First-principles data

r2SCAN gives ZrN (Fm-3m) (in compression along [100], other stresses relaxed) a relative volume change at 0.8% compressive strain of -0.5 %, a relative volume change at 2% compressive strain of -1.3 %, a relative volume change at 4% compressive strain of -2.5 %, a relative volume change at 6% compressive strain of -3.8 %, a relative volume change at 8% compressive strain of -5.0 % and a relative volume change at 10% compressive strain of -6.1 %. HSE06 gives the (H_i–Al_Ti) defect complex in rutile (TiO2) (charge +1, spin 1/2, about C1 symmetry, nucleus: O with 3 Ti at 1.90 to 2.12 Å, 2.73 Å from the atom with the most spin) an isotropic ¹⁷O hyperfine constant A_iso of -5.89 MHz, an anisotropic ¹⁷O hyperfine coupling constant b (A∥ = a + 2b) of -5.16 MHz, a net unpaired spin inside the atomic Voronoi polyhedron of 0.029 electrons, a s-orbital spin population in the atom's PAW sphere of 0.001 electrons and a site-projected net spin of p character (PAW sphere) of 0.026 electrons. r2SCAN ΔSCF on r2SCAN+rVV10 geometries gives a surface C atom (bonded to 3 H, and to N of the adsorbate; 0.8 Å above the adsorbate-free surface's top heavy atom) beside reacted NH3 (split into CH5N (with CH3 from the slab, with no bond to the surface) and H (on O)) on α-cristobalite SiO2(101) slab carrying 4.9 OCH3 per nm² of surface (coverage 0.61 per nm²) (remark: its lab check passed, but had no case like this; other products may be lower) a BE(C 1s) relative to E_vac of the surface prior to adsorption (single-line experimental calibration) of 290.82 eV. harmonic transition-state theory on RPBE//rev-vdW-DF2 gives HCHO(a) → CH2(a) + O(a) on the Mo(110) surface with a preadsorbed chlorine density of 8.9 atoms/nm² (1.12 nm² cell) (remark: the layer rearranges into a higher form than its reference, and a lower one may exist; any barrier to entering the layer is left out) a log10 of the reactive sticking coefficient at 300 °C, neglecting site blocking by the layer of -15.3.